First-principles data

Q: What does ωB97M-V//ωB97X-D3(BJ) give for gaseous Zr(NMe2)2(OH)2 (name: bis(dimethylamido)dihydroxozirconium) (remark: not checked against measurements; the ion is at best metastable)?
A: The adiabatic electron affinity (AEA) is -0.49 eV and the vertical detachment energy of the anion is 0.59 eV.

Task: estimate the r2SCAN with HSE06 band edges result for Na substituting for Ga in CuAu-ordered AlAs2Ga (space group P-4m2) (ordered structure, atoms exchanged with the bulk elements) (remark: not checked against measurements).
Answer: E_form (E_F at midgap) 1.89 eV and most stable charge state with the Fermi level at midgap -2 e